DFT results

| Crystal | Space group | System | Theory | Result |
|---|---|---|---|---|
| NaLiNb2O6 | R3 | -2% biaxial strain in the (0001) plane | PBEsol | volume 11.0 A^3/atom |
| Cu2La2SrO6 | I4/mmm, #139 | - | PBEsol | average DOS within approximately ±0.4 eV of the Fermi level 0.163 states/eV per atom |
| Mg2CaSb2 | P-3m1, #164 | -0.5% uniaxial strain along [11-20] | PBE | average strain perpendicular to the loading direction 0.130 % |
| Al6Se5S | Cm, #8 | - | PBE+D3(BJ) | E_form -0.70 eV per atom |